DFT results

ScSb3Se2Te4 (Pm) by GGA-PBE (remark: doubtful: it includes the strain energy of another functional's geometry) => E_f -0.45 eV/atom